First-principles data

crystal & space group & case & functional & remark & result & expt. \\
\hline
MgGeP2 & P-4m2, #115 & - & PBEsol on HSE06 bands with spin–orbit coupling & - & one-third of the trace of the electron mobility tensor at room temperature 967.2 cm2/V·s; basal-plane electron mobility at room temperature 982.5 cm2/V·s; c-axis electron mobility μn (300 K) 936.7 cm2/V·s; direction-averaged hole drift mobility at room temperature 65.27 cm2/V·s; basal-plane μp at room temperature 77.75 cm2/V·s & - \\
rhombohedral BN & - & -0.75% biaxial strain in the (0001) plane & PBEsol on HSE06 bands with spin–orbit coupling & doubtful: the result may have an error that comes from the set-up or the analysis & one-third of the trace of the electron mobility tensor at room temperature 207.2 cm2/V·s; average electron mobility in the strained plane at room temperature 234.8 cm2/V·s; electron mobility μ⊥ (perpendicular to the strained plane, T = 300 K) 152.0 cm2/V·s; direction-averaged hole drift mobility at room temperature 143.2 cm2/V·s; μh (strain-plane average, 300 K) 202.1 cm2/V·s; hole drift mobility perpendicular to the plane of strain (T = 300 K) 25.48 cm2/V·s & BN (cubic, F-43m): hole mobility = 500 cm²/(V s) (300 K, p-type, acceptor concentration 5e18 cm-3); BN (zincblende, F-43m): electron mobility = 200 cm²/(V s) (n-type, highest achieved, donor density 6e16 cm-3) \\